a-Si0.7Na0.3O1.55; r2SCAN+rVV10 (remark: a learned potential made the glass); κ_min (Cahill-Pohl, 300 K) 0.95 W/(m·K); Cahill-Pohl minimum thermal conductivity at high temperature 1.1 W/(m·K); longitudinal sound velocity v_l 5.13 km s⁻¹; v_T 3.07 km s⁻¹
a-Al0.57Zn0.19Na0.14Si0.1O1.315; r2SCAN+rVV10 (remark: a learned potential made the glass); κ_min (Cahill-Pohl, 300 K) 1.2 W/(m·K); Cahill-Pohl minimum thermal conductivity at high temperature 1.4 W/(m·K); longitudinal sound velocity v_l 6.44 km s⁻¹; v_T 3.55 km s⁻¹
amorphous Ta39Al37Zr24 oxide; r2SCAN+rVV10 (remark: a learned potential made the glass); κ_min (Cahill-Pohl, 300 K) 0.98 W/(m·K); Cahill-Pohl minimum thermal conductivity at high temperature 1.1 W/(m·K); longitudinal sound velocity v_l 5.13 km s⁻¹; v_T 2.77 km s⁻¹
amorphous Sb37Ge24Se39; r2SCAN+rVV10 (remark: a learned potential made the glass; its conductivities tend to be high); κ_min (Cahill-Pohl, 300 K) 0.32 W/(m·K); Cahill-Pohl minimum thermal conductivity at high temperature 0.33 W/(m·K); longitudinal sound velocity v_l 2.64 km s⁻¹; v_T 1.48 km s⁻¹
amorphous Si81Al12Zr7 oxynitride with 66% N; r2SCAN+rVV10 (remark: a learned potential made the glass); κ_min (Cahill-Pohl, 300 K) 1.4 W/(m·K); Cahill-Pohl minimum thermal conductivity at high temperature 2.0 W/(m·K); longitudinal sound velocity v_l 8.51 km s⁻¹; v_T 4.86 km s⁻¹
a-As0.05Te0.09Se0.86; r2SCAN+rVV10 (remark: a learned potential made the glass; its conductivities tend to be high); κ_min (Cahill-Pohl, 300 K) 0.23 W/(m·K); Cahill-Pohl minimum thermal conductivity at high temperature 0.23 W/(m·K); longitudinal sound velocity v_l 1.98 km s⁻¹; v_T 1.05 km s⁻¹
amorphous Si82Zr18 oxynitride with 67% N; r2SCAN+rVV10 (remark: a learned potential made the glass); κ_min (Cahill-Pohl, 300 K) 1.4 W/(m·K); Cahill-Pohl minimum thermal conductivity at high temperature 1.8 W/(m·K); longitudinal sound velocity v_l 8.05 km s⁻¹; v_T 4.46 km s⁻¹
a-Pb0.114Ge0.043As0.257Se0.586; r2SCAN+rVV10 (remark: a learned potential made the glass; its conductivities tend to be high); κ_min (Cahill-Pohl, 300 K) 0.27 W/(m·K); Cahill-Pohl minimum thermal conductivity at high temperature 0.27 W/(m·K); longitudinal sound velocity v_l 2.28 km s⁻¹; v_T 1.18 km s⁻¹
a-Ti0.81Hf0.11Bi0.08O1.96; r2SCAN+rVV10 (remark: a learned potential made the glass); κ_min (Cahill-Pohl, 300 K) 1.1 W/(m·K); Cahill-Pohl minimum thermal conductivity at high temperature 1.3 W/(m·K); longitudinal sound velocity v_l 5.83 km s⁻¹; v_T 3.09 km s⁻¹
a-As0.05Te0.8Se0.15; r2SCAN+rVV10 (remark: a learned potential made the glass; its conductivities tend to be high); κ_min (Cahill-Pohl, 300 K) 0.23 W/(m·K); Cahill-Pohl minimum thermal conductivity at high temperature 0.23 W/(m·K); longitudinal sound velocity v_l 2.15 km s⁻¹; v_T 1.13 km s⁻¹
69.3ZrO2·26.1Ta2O5·4.6Lu2O3 glass; r2SCAN+rVV10 (remark: a learned potential made the glass); κ_min (Cahill-Pohl, 300 K) 0.88 W/(m·K); Cahill-Pohl minimum thermal conductivity at high temperature 0.97 W/(m·K); longitudinal sound velocity v_l 4.66 km s⁻¹; v_T 2.50 km s⁻¹
a-Hf0.53Sr0.3Sc0.17O1.615; r2SCAN+rVV10 (remark: a learned potential made the glass); κ_min (Cahill-Pohl, 300 K) 0.84 W/(m·K); Cahill-Pohl minimum thermal conductivity at high temperature 0.93 W/(m·K); longitudinal sound velocity v_l 4.73 km s⁻¹; v_T 2.47 km s⁻¹
a-As0.42Te0.58; r2SCAN+rVV10 (remark: a learned potential made the glass; its conductivities tend to be high); κ_min (Cahill-Pohl, 300 K) 0.25 W/(m·K); Cahill-Pohl minimum thermal conductivity at high temperature 0.25 W/(m·K); longitudinal sound velocity v_l 2.20 km s⁻¹; v_T 1.18 km s⁻¹
a-Nb0.53La0.47O2.03; r2SCAN+rVV10 (remark: a learned potential made the glass); κ_min (Cahill-Pohl, 300 K) 0.80 W/(m·K); Cahill-Pohl minimum thermal conductivity at high temperature 0.87 W/(m·K); longitudinal sound velocity v_l 4.67 km s⁻¹; v_T 2.36 km s⁻¹
a-Ga0.46Zn0.37W0.17O1.57; r2SCAN+rVV10 (remark: a learned potential made the glass); κ_min (Cahill-Pohl, 300 K) 0.80 W/(m·K); Cahill-Pohl minimum thermal conductivity at high temperature 0.86 W/(m·K); longitudinal sound velocity v_l 4.09 km s⁻¹; v_T 2.23 km s⁻¹
amorphous Sb27Ga17Ge6Te50; r2SCAN+rVV10 (remark: a learned potential made the glass; its conductivities tend to be high); κ_min (Cahill-Pohl, 300 K) 0.28 W/(m·K); Cahill-Pohl minimum thermal conductivity at high temperature 0.28 W/(m·K); longitudinal sound velocity v_l 2.48 km s⁻¹; v_T 1.36 km s⁻¹
amorphous Ta57Hf29Al14 oxide; r2SCAN+rVV10 (remark: a learned potential made the glass); κ_min (Cahill-Pohl, 300 K) 0.83 W/(m·K); Cahill-Pohl minimum thermal conductivity at high temperature 0.90 W/(m·K); longitudinal sound velocity v_l 4.26 km s⁻¹; v_T 2.35 km s⁻¹
a-SiO2–Na2O (64.5 mol% SiO2, 35.5 mol% Na2O); r2SCAN+rVV10 (remark: a learned potential made the glass; the cells have voids); κ_min (Cahill-Pohl, 300 K) 0.89 W/(m·K); Cahill-Pohl minimum thermal conductivity at high temperature 0.99 W/(m·K); longitudinal sound velocity v_l 4.88 km s⁻¹; v_T 2.80 km s⁻¹
a-Ge0.26As0.38Se0.36; r2SCAN+rVV10 (remark: a learned potential made the glass; its conductivities tend to be high); κ_min (Cahill-Pohl, 300 K) 0.33 W/(m·K); Cahill-Pohl minimum thermal conductivity at high temperature 0.34 W/(m·K); longitudinal sound velocity v_l 2.63 km s⁻¹; v_T 1.45 km s⁻¹
amorphous Al52Si30Y18 oxynitride with 13% N; r2SCAN+rVV10 (remark: a learned potential made the glass); κ_min (Cahill-Pohl, 300 K) 1.2 W/(m·K); Cahill-Pohl minimum thermal conductivity at high temperature 1.5 W/(m·K); longitudinal sound velocity v_l 6.55 km s⁻¹; v_T 3.64 km s⁻¹
amorphous Ta70Ti30 oxide; r2SCAN+rVV10 (remark: a learned potential made the glass); κ_min (Cahill-Pohl, 300 K) 0.82 W/(m·K); Cahill-Pohl minimum thermal conductivity at high temperature 0.90 W/(m·K); longitudinal sound velocity v_l 4.34 km s⁻¹; v_T 2.33 km s⁻¹
amorphous Hf37La31Al25Ta7 oxide; r2SCAN+rVV10 (remark: a learned potential made the glass); κ_min (Cahill-Pohl, 300 K) 0.86 W/(m·K); Cahill-Pohl minimum thermal conductivity at high temperature 0.94 W/(m·K); longitudinal sound velocity v_l 4.72 km s⁻¹; v_T 2.45 km s⁻¹
a-Ge0.05Sb0.18Te0.19S0.58; r2SCAN+rVV10 (remark: a learned potential made the glass; its conductivities tend to be high); κ_min (Cahill-Pohl, 300 K) 0.30 W/(m·K); Cahill-Pohl minimum thermal conductivity at high temperature 0.30 W/(m·K); longitudinal sound velocity v_l 2.46 km s⁻¹; v_T 1.33 km s⁻¹
amorphous aluminum lanthanum oxynitride (La/(Al+La) = 0.42, N/(N+O) = 0.47); r2SCAN+rVV10 (remark: a learned potential made the glass); κ_min (Cahill-Pohl, 300 K) 0.95 W/(m·K); Cahill-Pohl minimum thermal conductivity at high temperature 1.1 W/(m·K); longitudinal sound velocity v_l 5.64 km s⁻¹; v_T 2.94 km s⁻¹
41.8La2O3·58.2HfO2 glass; r2SCAN+rVV10 (remark: a learned potential made the glass); κ_min (Cahill-Pohl, 300 K) 0.73 W/(m·K); Cahill-Pohl minimum thermal conductivity at high temperature 0.79 W/(m·K); longitudinal sound velocity v_l 4.35 km s⁻¹; v_T 2.17 km s⁻¹
a-Si0.5Ti0.25La0.16Sr0.09O1.83; r2SCAN+rVV10 (remark: a learned potential made the glass); κ_min (Cahill-Pohl, 300 K) 0.96 W/(m·K); Cahill-Pohl minimum thermal conductivity at high temperature 1.1 W/(m·K); longitudinal sound velocity v_l 5.29 km s⁻¹; v_T 2.89 km s⁻¹
amorphous silicon magnesium oxynitride (Mg/(Si+Mg) = 0.4, N/(N+O) = 0.51); r2SCAN+rVV10 (remark: a learned potential made the glass); κ_min (Cahill-Pohl, 300 K) 1.4 W/(m·K); Cahill-Pohl minimum thermal conductivity at high temperature 1.9 W/(m·K); longitudinal sound velocity v_l 8.13 km s⁻¹; v_T 4.64 km s⁻¹
a-Si–As–Te (50 at.% Si, 20 at.% As and 30 at.% Te); r2SCAN+rVV10 (remark: a learned potential made the glass; its conductivities tend to be high); κ_min (Cahill-Pohl, 300 K) 0.43 W/(m·K); Cahill-Pohl minimum thermal conductivity at high temperature 0.45 W/(m·K); longitudinal sound velocity v_l 3.44 km s⁻¹; v_T 1.99 km s⁻¹
a-Ta0.63Ti0.37O2.315; r2SCAN+rVV10 (remark: a learned potential made the glass); κ_min (Cahill-Pohl, 300 K) 0.84 W/(m·K); Cahill-Pohl minimum thermal conductivity at high temperature 0.92 W/(m·K); longitudinal sound velocity v_l 4.40 km s⁻¹; v_T 2.40 km s⁻¹
amorphous Al62Hf38 oxynitride with 19% N; r2SCAN+rVV10 (remark: a learned potential made the glass); κ_min (Cahill-Pohl, 300 K) 1.1 W/(m·K); Cahill-Pohl minimum thermal conductivity at high temperature 1.3 W/(m·K); longitudinal sound velocity v_l 5.95 km s⁻¹; v_T 3.16 km s⁻¹
a-C-H-Si (37 at.% H and 5 at.% Si, balance C, 2.459 g/cc); r2SCAN+rVV10 (remark: a learned potential made the glass; the glass is under strong stress); κ_min (Cahill-Pohl, 300 K) 2.0 W/(m·K); Cahill-Pohl minimum thermal conductivity at high temperature 4.4 W/(m·K); longitudinal sound velocity v_l 12.2 km s⁻¹; v_T 6.84 km s⁻¹
amorphous Si66Zr19Mg15 oxynitride with 35% N; r2SCAN+rVV10 (remark: a learned potential made the glass); κ_min (Cahill-Pohl, 300 K) 1.3 W/(m·K); Cahill-Pohl minimum thermal conductivity at high temperature 1.6 W/(m·K); longitudinal sound velocity v_l 6.97 km s⁻¹; v_T 3.94 km s⁻¹